First-principles data

Formula	Symmetry	Case	Theory	Remark	Result
(11-20) trigonal Ni2In3 surface	P-3m1	6.5 Å film	r2SCAN	-	surface energy 1.08 J/m2
monoclinic NiSnTe4	P2/m	neutral Sn-site vacancy (VSn), 24-atom cell, from the pure elements	HSE06	doubtful: it includes the strain energy of another functional's geometry	formation energy 0.78 eV
Cr2Rh2C	-	film, in (10-11) orientation,, about 9 Å thick (on the ordered crystal's own axes), with Mo for the outermost Cr	r2SCAN-L	-	work function 4.39 eV
tetragonal Zr2Ag	I4/mmm	Ag-site Pb (PbAg), 1 in 9	PBEsol	-	density of states within about 0.4 eV of the Fermi level 0.865 states/eV per atom
Hf6GaP2	P-62m	(10-10) surface, 18.5 Å film	SOGGA	doubtful: it includes the strain energy of another functional's geometry	surface energy 2.14 J/m2
(010) orthorhombic Y2PdGe surface	Amm2	5.8 Å film	HSE06	-	calculated band gap 0.00 eV
(10-10) hexagonal MgCuP surface	P-62m	5.4 Å film	PET-OMat-S (machine-learned potential)	-	surface energy 1.09 J/m2
trigonal Ca2Pd6Sb3	P31m	-	r2SCAN	-	lattice constant a 7.677 Å; lattice constant c 4.521 Å
(10-10) rhombohedral MgPb3S2Se2 surface	R-3m	3.6 Å film	HSE06	-	calculated smallest direct gap 0.835 eV
(100) orthorhombic MgPb2Sn2Se5 surface	Imm2	8.3 Å film	HSEsol	-	calculated band gap 1.47 eV
rhombohedral ordered In0.5Ga0.5N	R3m	N-site Se (SeN) (next to 1 Ga and 3 In), 1 in 14	WC	-	calculated gap between filled and empty levels 0.000 eV
cubic Ba2RuFeO6	Fm-3m	Fe-site Os (OsFe), 1 in 4	PBEsol+DMFT	not the ground state	largest lasting moment of a d shell in the paramagnet 4.574 μB; largest instantaneous moment of a d shell 4.617 μB
tetragonal Co5CuGa4	P4/mmm	-	PBEsol	-	density of states within about 0.2 eV of the Fermi level 0.714 states/eV per atom; spin polarisation near the Fermi level -34.16 %; largest spin moment on one atom 0.368 μB
cubic NbCo2Cu	Fm-3m	-	OFR2	-	density of states within about 0.4 eV of the Fermi level 0.570 states/eV per atom
Ag2AuIn2Sb2	P-1	-	r2SCAN	doubtful: a label or description may not fit the structure that was computed	energy of mixing from Au3In2Sb2 and Ag3In2Sb2 in the C2/m structure -4.809 meV/atom
BaSn4Sb2	R-3m	neutral Sn vacancy (10-fold site), 28-atom cell	MS0	doubtful	density of states within about 0.4 eV of the Fermi level 0.444 states/eV per atom